Computed values

NH2N(ads) → NHN(ads) + H(ads) on the Ru(0001) surface by harmonic transition-state theory on r²SCAN+rVV10//rev-vdW-DF2 (remark: the same calculation in rev-vdW-DF2 missed its lab check on barriers) => log10 of the forward rate constant in s⁻¹ (200 °C) 3.4, log10 of the forward rate constant in s⁻¹ (300 °C) 5.2, log10 of the forward rate constant in s⁻¹ (400 °C) 6.5, log10 of the backward rate constant in s⁻¹ (300 °C, per site at unit coverages) 3.5
the reaction HCl* → Cl* + H* on Mo(110) precovered with 10.7 O per nm², 1.12 nm² cell by harmonic transition-state theory on r²SCAN+rVV10//rev-vdW-DF2 (remark: the same calculation in rev-vdW-DF2 missed its lab check on clean surfaces' barriers; an adsorbed state may be short-lived; the layer has a lower arrangement that the search missed; the saddle is mainly another motion than the bond's breaking) => log10 of the forward rate constant in s⁻¹ (200 °C) 9.5, log10 of the forward rate constant in s⁻¹ (300 °C) 10.0, log10 of the forward rate constant in s⁻¹ (400 °C) 10.5